Computed values

1. Pt₃Sc₃Li₂ (space group P6₃/mcm, No. 193), (101̄2) surface: r2SCAN surface energy σ 1.2 J/m2
2. Al₂Y₄N (space group I4/mmm, No. 139): r2SCAN+rVV10 magnetization M 0.0 μB per atom
3. CdSrSbH (space group P3m1, No. 156), (011̄2) surface: r2SCAN+rVV10 surface energy σ 0.7 J/m2
4. SnRh₂Sc₆ (space group Immm, No. 71): r2SCAN density 5.14 g/cm^3, formation energy ΔE_cp relative to the most competing phases 27 meV per atom, cohesive energy 4.93 eV atom⁻¹, density of states at the Fermi level 0.70 per eV per atom
5. NiTmGe₃ (space group Cmmm, No. 65): r2SCAN bulk modulus K 110 GPa
6. Mg₂BaO₃ (space group Immm, No. 71): derived from HSE06, and from the study of self-trapping (r2SCAN, with the carrier's self-interaction removed), with any spin-orbit correction calculated bandgap with any SOC correction, minus the depth of the hole polaron level 3.23 eV
7. MgKAs (space group P4/nmm, No. 129): HSE06 calculated energy band gap 2.0 eV
8. CdNi₂La₂ (space group P4/mbm, No. 127): r2SCAN+rVV10 heat of formation -0.3 eV atom⁻¹